| Compound | System | Method | Remark | Result |
|---|---|---|---|---|
| reduced-density amorphous InGaZnO4 (ρ = 5.53 g cm⁻³) | O atom (bonded to 1 Ga and 2 Zn; 3.65 Å from the defect) at an O vacancy holding one H (charge +1; as H on metal; the missing O was bonded to 1 In and 2 Ga; nearest metals Ga at 1.8 Å, Ga at 1.8 Å, In at 2.2 Å, Zn at 3.4 Å and In at 3.4 Å) | HSE06 on r2SCAN geometries | such values missed their lab check; a learned potential made the glass | quadrupole coupling C_Q of ¹⁷O 4.72 MHz |
| amorphous SiO2 after drying, with 1.4 free OH/nm² and exposed, strained Si centers | C atom (in C4H8O; bonded to H, O and C, and to O of the surface) of reacted butanal (inserted into a surface Si-O bond), coverage = 0.69/nm2 | HSE06 ΔSCF on r2SCAN+rVV10 geometries | not checked against measurements; one small patch, and a learned potential made the glass; the surface is metastable, as it has a lower form; other products may be lower | core-level C 1s binding-energy shift (relative to C bonded to H, O and C in gaseous butanal) 0.24 eV |